{"formula": "Hg2SSe", "sg": "P-4m2, tetragonal", "xc": "MACE-MPA-0 (machine-learned potential)", "volume [Å³ per atom]": 29}